isolated neutral Li–Tl atom pair, lowest electronic state found, positive if the Tl end is positive / scalar-relativistic r2SCAN / dipole moment (1.5 Å apart): -2.15 D / dipole moment (1.6 Å apart): -2.22 D / dipole moment (1.8 Å apart): -2.48 D / dipole moment (2 Å apart): -2.49 D / dipole moment (2.2 Å apart): -3.01 D / dipole moment (2.4 Å apart): -3.33 D
VCl<sub>4</sub> adsorbate on the clean (111) surface of copper, coverage 1.14 per nm², intact / r2SCAN+rVV10 / deformation energy of the surface: 0.18 eV / deformation energy of the adsorbate: 3.43 eV / interaction energy of the deformed adsorbate and surface: -6.12 eV / nonlocal dispersion term of the adsorption energy: -0.72 eV / zero-point energy change on adsorption: -0.01 eV / highest harmonic wavenumber of the adsorbate: 304 cm-1
subsurface interstitial O under the Si-terminated tetragonal WSi2(112) surface, the most weakly bound atom of an adsorbed layer of 4.8 O atoms/nm² (4 per cell), with the others left on the surface, most stable site 2.15 to 4.3 Å deep / rev-vdW-DF2 / vibrational frequency of O in the fixed host (lowest of three modes): 443 cm⁻¹ / vibrational frequency of O in the fixed host (middle of three modes): 483 cm⁻¹ / vibrational frequency of O in the fixed host (highest of three modes): 635 cm⁻¹
cobalt (#194), free-standing (0001) slab, 0.99 nm thick,, 5 atomic layers / RPBE on rescaled PBEsol geometries (remark: not checked against measurements) / excess energy over the bulk crystal (0 K): 0.259 eV/atom / excess energy per nominal surface area (0 K): 1.89 J/m²
a-InGaZnO (In:Ga:Zn = 1:2:1), Zn atom (bonded to 4 O; 2.37 Å from the defect) at an O vacancy (charge +2; the missing O was bonded to 1 Ga and 3 Zn; nearest metals Zn at 2.2 Å, Zn at 2.4 Å, Ga at 2.7 Å, Zn at 2.9 Å and In at 3.5 Å) / HSE06 on r2SCAN geometries (remark: such values missed their lab check; a learned potential made the glass) / quadrupole coupling C_Q of ⁶⁷Zn: 46.4 MHz
gas-phase dissociation Bi(vinyl)2⁺ → Bi(vinyl) + C2H3⁺ / ωB97M-V//ωB97X-D3(BJ) (remark: not checked against measurements) / dissociation energy at 0 K: 3.68 eV
monoclinic (P21/c) Hf<sub>0.5</sub>Zr<sub>0.5</sub>O<sub>2</sub> where La and Ge occupy 6.25% and 3.12% of the cation sites and compensating vacancies occupy 1.56% of the O sites, stress-free, one quasi-random Zr15Hf14La2GeO63 cell / DFT (LDA) (remark: not checked against measurements) / mean optical permittivity: 5.11
flat, adsorbate-free fcc Ir(211) surface, primitive surface cell / DFT (r2SCAN) (remark: not checked against measurements) / fraction of electrons reflected into another band: 0.36
gas-phase reaction Pt(CO)3(PF3) → Pt(CO)2(PF3) + CO / r2SCAN-D4//PBE0-D3(BJ) (remark: not checked against measurements) / bond dissociation enthalpy at 298 K: 85.8 kJ/mol
amorphous InGaZnO4, H atom (neighbours In at 1.86 Å (which has 4 O), In at 2.19 Å (5 O); nearest O at 2.47 and 2.50 Å) at interstitial H (charge -1; as H on metal; nearest metals In at 1.9 Å, In at 2.2 Å, Ga at 2.6 Å, Ga at 2.6 Å and Zn at 2.8 Å) / LAK on r2SCAN geometries (remark: such values missed their lab check, which had only other elements; a learned potential made the glass; usually not the lowest form at this charge) / quadrupole coupling C_Q of ²H: 0.034 MHz / field-gradient asymmetry η: 0.34
amorphous In-Ga-Zn oxide (In:Ga:Zn = 1:1:4), O atom (bonded to 1 In, 1 Ga and 2 Zn; 2.98 Å from the defect) at an O vacancy (charge 0; the missing O was bonded to 1 In, 1 Ga and 1 Zn; nearest metals In at 1.9 Å, Zn at 2.0 Å, Ga at 2.0 Å, Zn at 3.2 Å and Zn at 3.3 Å) / DFT (r2SCAN) (remark: such values missed their lab check; a learned potential made the glass; it may ionize in a larger cell) / quadrupole coupling C_Q of ¹⁷O: 2.26 MHz / field-gradient asymmetry η: 0.58
methylated amorphous SiO2 (a model of SiOCH), with 2.8 Si-CH3 and 1.4 OH per nm², reaction Ru(tmm)(CO)3 → Ru(tmm)(CO)2* + CO (Ru(tmm)(CO)3 = tricarbonyl(trimethylenemethane)ruthenium) at a full inhibitor layer of (dimethylamino)trimethylsilane (bound by SiMe3(NMe2) + H* → SiC3H9* + C2H7N; 0.7 per nm²), 1.45 nm² cell / r2SCAN+rVV10 (remark: not checked against measurements; one patch of a glass that a learned potential made; the slab may have a lower form) / transition-state energy (relative to the separated reactants): 1.34 eV / activation barrier (from the adsorbed state): 1.89 eV / shift of the transition-state energy by the inhibitor (inhibited less uninhibited surface, each at its best site): 0.14 eV / reaction energy (from the separated reactants to the adsorbed products): 1.15 eV / reaction energy (from the separated reactants to the separated products): 1.37 eV
alpha-gallium oxide (#167), Ta interstitial defect / r2SCAN with HSE06 band edges (remark: a lower state may be missing; a further charge may be stable) / highest stable charge: 5 e / lowest stable charge: 0.00 e
MoS<sub>2</sub> monolayer with an F adatom density of 2.9 nm⁻², 1.40 nm² cell / r2SCAN+rVV10 (remark: a rebuilt layer, which a real surface needn't reach; its electronic state is in doubt) / shift of the vacuum level from the unmodified surface (against the potential deep in the slab): 0.17 eV
a Si dangling bond (backed by two Ge and one O) with added F near the interface of HfO2/SiO2 on Si0.75Ge0.25(001) strained to Si, 0.4 Å into the Si0.75Ge0.25 from interface 4, the lower (001) face of Si0.75Ge0.25 against SiO2 / hybrid DFT (HSE06) (remark: one site in one model; the site was built around H, so may be tight; a lower structure may be missing; not checked against measurements) / binding energy (positive if bound) relative to interstitial F 6.5 Å into the Si0.75Ge0.25 (Fermi level at the VBM of Si0.75Ge0.25): 3.18 eV / binding energy (positive if bound) relative to interstitial F 6.5 Å into the Si0.75Ge0.25 (Fermi level at mid-gap of Si0.75Ge0.25): 3.64 eV / binding energy (positive if bound) relative to interstitial F 6.5 Å into the Si0.75Ge0.25 (Fermi level at the CBM of Si0.75Ge0.25): 3.31 eV
Cl-terminated Ge(001)-(2×1) except at the reaction site, reaction SiCl2(g) → SiCl2* (addition to dangling bonds; the Si atom bridges the two sites) at the two atoms of one dimer (bare Ge and bare Ge), 2.56 nm² cell / r2SCAN+rVV10 (remark: not checked against measurements) / reaction energy (from the separated reactants to the product): -2.21 eV